## Gd4AsSe3 [R-3m], temperature: 300
Boltzmann equation in r2SCAN results
mean fractional phonon linewidth at T = 300 K from r²SCAN Boltzmann transport calculations: 0.83 %
off-diagonal fraction κOD/κL at 300 K (BTE, r2SCAN): 1.02 %

## ordered ZrGe1.5Si0.5 [Pmma]
r2SCAN meta-GGA results
phonon-limited resistivity along the most conductive direction at 300 K: 15.88 micro-ohm cm

## Bi2Ta3S6 [P63/mcm]
r2SCAN+rVV10 results
ρ: 7.78 g/cm3
formation energy with respect to competing phases: -34 meV atom⁻¹
cohesive energy per atom: 5.45 eV/atom
density of states at the Fermi energy: 0.30 per eV per atom

## USn3 [Pm-3m]
r2SCAN meta-GGA results
ρ: 9.67 g/cm3
formation energy with respect to competing phases: -7 meV atom⁻¹
cohesive energy per atom: 4.06 eV/atom
density of states at the Fermi energy: 0.75 per eV per atom
experiment: density 9.95 g/cm³ (L12)

## La2Si3O9 [P63/m]
r2SCAN0 results
electronic part of the relative permittivity (εel): 2.76
frequency of the softest optical mode at the Brillouin-zone center: 72 cm-1
highest Γ-point phonon frequency including LO–TO splitting: 1125 cm-1

## RbW2O6 [Fd-3m]
DFT (PBEsol) results
enthalpy of formation: -2.19 eV/atom

## RhSbS [P213]
DD-r2SCANH with spin-orbit coupling results
lowest direct band-to-band transition energy minus band gap in DD-r2SCANH: 0.30 eV

## Rb2PdTe2 [Immm]
r2SCAN meta-GGA results
average volume per atom: 35.6 A^3/atom

## Al6C3N2 [R-3m]
HSE06 hybrid DFT results
calculated energy gap: 0.40 eV

## BaSrHfZrO6 [F-43m]
r2SCAN meta-GGA results
modulus of elasticity in shear: 99 GPa
Young's modulus (Y): 247 GPa

## KAg2NbSe4 [Ama2]
r2SCAN+rVV10 results
magnetic moment: 0.00 Bohr magnetons per atom

## V2Fe3Si [I41/amd]
r2SCAN meta-GGA results
second-highest principal plasma energy divided by the highest: 1
solar absorptivity of a planar surface: 41 %
visible light transmittance of a film 200 nm thick: 0.00 %
−ε1/ε2 at 555 nm: 0.00
reflectivity at 555 nm: 55 %
difference in %R between polarizations (λ = 555 nm): 0 points

## InSiO3 [P-31m]
PBEsol, with HSE06's band energies results
μ(m*_DOS/m0)^(3/2) for electrons: 36 cm² V⁻¹ s⁻¹
μn (∥ c): 210 cm² V⁻¹ s⁻¹

## LaGdO2 [R-3m]
r2SCAN meta-GGA results
magnetic moment: 0.00 Bohr magnetons per atom

## V2Si2O7 [P-1]
a symmetry test for piezoelectricity results
maximum piezoelectric energy-harvesting FOM (e31,f)²/(ε_0ε_r): 0.0 GPa
piezoelectric d coefficient for hydrostatic loading: 0.0 pC/N
max. piezoelectric shear coefficient d_shear: 0.0 pC/N
max. thickness-shear k²: 0.0 %

## LiGd2RuO6 [P21/c]
r2SCAN meta-GGA results
enthalpy of formation: -2.69 eV/atom